DFT results

| Compound | Space group | Case | Method | Result |
|---|---|---|---|---|
| AgGeF₃ | P3, No. 143 | - | r2SCAN+rVV10 | V/N 14.0 Å3/atom |
| Co₂GeS₄ | Pmn2₁, No. 31 | double counting: following, bands: pbesol, kelvin: 600 | PBEsol+DMFT at 600 K, paramagnetic | paramagnetic DFT+DMFT gap 1.9 eV; largest screened local moment along one axis from paramagnetic DMFT 2.74 Bohr magnetons; highest DMFT-calculated instantaneous local moment along the quantization axis 2.79 Bohr magnetons |
| (021) HfSr₂S₄ surface | Pbam, No. 55 | - | r2SCAN+rVV10 | E_surf 0.66 J/m2 |
| Bi₃ScAs₄ | Pm, No. 6 | - | r2SCAN+rVV10 | density ρ 7.95 g/cc; signed distance to the hull of all other phases (positive above) 118 meV per atom; cohesive energy Ec 3.33 eV atom⁻¹ |